Calculated properties

Compound	System	Theory	Remark	Result
Q³ α-cristobalite SiO₂(101) surface (4.9 SiOH nm⁻²)	band of the torsion of OH bonded to Hf (one mode per cell) at the reacting site after the step Hf-O-H* + TiCl4 → Hf-O-TiCl3* + HCl (earlier: HfCl4 binds at O-H and loses Cl as HCl, then H2O replaces the grafted group's Cl with OH, releasing HCl (three times)), cell covering 1.6 square nanometres	rev-vdW-DF2	not checked against measurements; the product may have lower forms; less sure, as it couples to atoms that were held	infrared intensity (per cell, field normal to the surface) 13 km/mol
OH-covered monoclinic HfO₂(-111) (2.3 terminal OH nm⁻², 2.3 bridging OH nm⁻²)	band of the rock of CH2 bonded to C and Ga (3 modes per cell) at the reacting site after the step O-H* + GaEt3 → O-GaEt2* + C2H6, cell covering 1.3 square nanometres	r²SCAN+rVV10	not checked against measurements; the product may have lower forms	infrared intensity (per cell, field normal to the surface) 130 km/mol
Si(111):H with one H on every atop site	band of the rock of CH3 bonded to Si (mixed with the antisymmetric Si-C stretch of CH3 bonded to Si; the lower in wavenumber of 2 such; 2 modes per cell) at the reacting site after the step Si-H* + SiMe3(NMe2) → Si-SiMe3* + HNMe2, cell covering 1.2 square nanometres	DFT-PBEsol	not checked against measurements; the product may have lower forms; rough, from few k-points	infrared intensity (per cell, summed over both in-plane directions) 9.1 km/mol
(0001) surface of β-Si₃N₄ bearing 6.0 NH₂ and 6.0 NH per square nanometer	band of the twist of BH2 bonded to B and N (one mode per cell) at the reacting site after the step N-H* + B2H6 → N-B2H5* + H2, cell covering 1.5 square nanometres	DFT-PBEsol	not checked against measurements; the product may have lower forms	infrared intensity (per cell, field normal to the surface) 1.3 km/mol
a-InGaZnO₄ (6.9 OH/nm²)	band of the bend of OH bonded to Ga (mixed with the bend of OH bonded to two Zn; one mode per cell) at the reacting site after the step O-H* + O-ZnEt* → (O)2Zn* + C2H6 (earlier: ZnEt2 binds at O-H and loses Et as C2H6), cell covering 1.2 square nanometres	r²SCAN+rVV10	not checked against measurements; one small patch, and a learned potential made the glass; the product may have lower forms	infrared intensity (per cell, field normal to the surface) 5.9 km/mol